According to PBEsol+SOC, Pt7Ni (Fm-3m) has a theoretical band-gap energy of 0.0 eV.

At the revTPSS level, WRuNi₂ (I-4m2) shows a theoretical band-gap energy of 0.0 eV.

At the GW (G0W0 from r2SCAN) level, LaYO₃ (P-3m1) (pressurized to 2.5 GPa) shows a theoretical band-gap energy of 5.5 eV.

At the DFT (LDA) level, CdSnP₂ (I-42d) (at the lattice parameters of CdGeP₂) shows a theoretical band-gap energy of 0.8 eV. In the lab, unstrained CdSnP2 (chalcopyrite, I-42d) shows a band gap of 1.16 eV.

At the DFT (LDA) level, YPb₂SbO₆ (C2/m) (+3% shear deformation between [001] and [010]) shows a theoretical band-gap energy of 2.2 eV.

At the DFT-HSE06 level, Mg3PBr3 (Pm) shows a theoretical band-gap energy of 2.9 eV.

At the DFT-HSE06 level, ZrCo₂As₂ (I4/mmm) shows a theoretical band-gap energy of 0.0 eV.

At the revPBE0 level, Al₄Se₃S₃ (Cm) (+1% [001] uniaxial strain, lateral dimensions fixed) shows a theoretical band-gap energy of 3.1 eV.